Computed values

With HSE06 hybrid DFT, we obtain for NaS (No. 71) a theoretical lowest direct band-gap energy E_dir of 2.690 eV.

With HISS, we obtain for LiSbS (No. 12) (at 3 GPa) (remark: doubtful) a theoretical lowest direct band-gap energy E_dir of 0.912 eV.

Calculations on MgHg2Zn2Te5 (R3m) with HSE06 hybrid DFT yield a theoretical lowest direct band-gap energy E_dir of 1.049 eV.

With HSE06 hybrid DFT, we obtain for KAgCaSeS (No. 2) a theoretical lowest direct band-gap energy E_dir of 3.567 eV.